{"formula": "tungsten trioxide", "sg": "P-42_1m", "xc": "HSE06 hybrid DFT", "remark": "doubtful: two programs disagree under PBEsol", "calculated band-gap energy [eV]": 2.6, "experiment": "WO3 (P21/c): band gap = 2.6 eV (n-type)"}